SrZn3Ga (I4mm), +1.5% biaxial strain in the (110) plane / r2SCAN meta-GGA / lattice parameter a: 4.356 Å / length of lattice vector c: 10.77 Å / density ρ: 5.751 g/cm3 / average nearest-neighbour interatomic distance: 2.724 Å / d<sub>min</sub>(Ga–first shell): 2.577 Å / longest Ga–X distance (X = first-shell neighbor): 2.609 Å
Mo<sub>2</sub>W<sub>3</sub>Ta<sub>3</sub> (Immm, orthorhombic), -2.4% uniaxial strain along [001] / DFT (PBEsol) / mean atomic volume: 16.1 Å³/atom
SnCs<sub>2</sub>Cl<sub>3</sub>Br (I4mm, tetragonal) / B3LYP / computed direct gap E<sub>g</sub>,dir: 2.676 eV
AcOH (R-3m, rhombohedral) / RS-DDH / computed direct gap E<sub>g</sub>,dir: 5.373 eV